r2SCAN+D3(BJ) gives a neutral Li interstitial in Hf2SeTe3 (P-3m1) (36-atom cell) a theoretical HOMO-LUMO energy gap ΔE$_{HL}$ of 0.000 eV. r2SCAN50 predicts that the point defect As$_{Se}$ in Zn$_{3}$SSe$_{2}$ (I$\bar{4}$m2, tetragonal) (sublattice concentration 1/10) has a theoretical HOMO-LUMO energy gap ΔE$_{HL}$ of 3.012 eV, a M$_{tot}$ per cell of 1 μB and a largest local magnetic moment (spin contribution) of 0.327 μB.